Simulation summary

| compound | symmetry | method | G$_H$ [GPa] | Young's modulus (Voigt–Reuss–Hill average) [GPa] | maximum zone-centre phonon frequency ω$_{max}$ of the modelled cell [cm^-1] | mixing energy relative to MoIr$_3$ and MoPt$_3$ in the P63/mmc structure [meV/atom] | Poisson's ratio (Voigt–Reuss–Hill average) | longitudinal wave speed c$_L$ in a polycrystal [km s⁻¹] |
|---|---|---|---|---|---|---|---|---|
| orthorhombic Mo$_2$Ir$_5$Pt | Amm2 | MACE-MPA-0 (machine-learned potential) | 190.2 | 487.0 | 199.2 | 26.90 | 0.281 | 5.701 |